formula & space group & system & functional & remark & result \\
\hline
monoclinic In3AsP2 & Cc, No. 9 & substitutional Ge impurity at the P site, 4a site (0.38, 0.25, 0.63), most favorable growth conditions for the defect & r²SCAN+rVV10 with HSE06 band edges & - & formation energy at the VBM for charge state 0 1.16 eV; formation energy at the VBM for charge state -1 1.19 eV \\
monoclinic Sr2YAg5S6 (strontium yttrium silver sulfide) & C2/m, No. 12 & missing Ag atom, 4i position, fractional coordinates 0.35, 0, 0.04 & DD-RSH-CAM & - & (0/1-) acceptor level above the valence band 0.06 eV; (0/1-) acceptor level below the conduction band 2.70 eV \\
PKU-5 (Al4B6O15) & - & (10-10) surface, ending in 2 O over B3O3 (out of B4O4), Al, B, O, 2 O (out of BO2) and O, from the bulk band edges & DFT-HSE06 & - & electron affinity 1.04 eV \\
cubic Mg3Al2Si3O12 & Ia-3d, No. 230 & substitutional Mn impurity at the Mg site, at the chemical potential limit most favorable to the defect & r²SCAN with HSE06 band edges & Its formation energy is below zero at every Fermi level, so either the crystal takes up this defect in bulk, or a competing phase that would limit it isn't listed & formation energy at the VBM for charge state +2 -3.13 eV; formation energy at the VBM for charge state +1 -2.33 eV; formation energy at the VBM for charge state 0 -0.20 eV; formation energy at the VBM for charge state -1 7.08 eV \\